(10-10) Ga5RhZr3 surface (No. 189), film thickness 17.2 Å
functional: HSE06
workfunction: 3.58 eV

V7Rh (I4/mmm), (100) surface, 6.3 Å film
functional: PBEsol
workfunction: 4.78 eV

(100) Ga2Rh2Y surface (No. 129), film thickness 8.4 Å
functional: LDA
workfunction: 4.01 eV

IrYb, thin (110)-oriented layer, thickness ≈ 12 Å
functional: LDA
workfunction: 3.92 eV

(110) ZnLa8 surface (No. 139), film thickness 15.1 Å
functional: HSEsol
workfunction: 2.91 eV

AgAuYMg, thin (110)-oriented layer, thickness ≈ 7 Å
functional: TM
workfunction: 3.51 eV

Sc3YMg3, thin (0001)-oriented layer, ≈13-Å-thick layer with the outermost Mg substituted by Cd, indices in the ordered crystal's lattice basis
functional: PBEsol
workfunction: 3.74 eV

(10-10) InAuY surface (No. 189), film thickness 13.2 Å
functional: r²SCAN
workfunction: 3.51 eV

Sc2Ti2Sn2N (I4/mmm), (001) surface, 22.1 Å film
functional: LDA
workfunction: 3.81 eV

(0001) Ti12Zr6O surface (No. 166), film thickness 9.6 Å
functional: HISS
workfunction: 4.57 eV

(001) InPd2 surface (No. 62), film thickness 12.4 Å
functional: r²SCAN
workfunction: 4.33 eV

(100) Co2RhFe surface (No. 119), film thickness 3.6 Å
functional: PBEsol
workfunction: 4.74 eV

(101) Al4Ir5Mo surface (No. 123), film thickness 5.7 Å
functional: HSE06
workfunction: 4.10 eV

(100) Cu5Pd surface (No. 65), film thickness 7.3 Å
functional: PBEsol
workfunction: 4.81 eV

(10-10) IrMn5 surface (No. 189), film thickness 11.3 Å
functional: HSE06
workfunction: 4.49 eV

SrLaAu3 (Cmcm), (001) surface, 4.6 Å film
functional: HSEsol
workfunction: 3.54 eV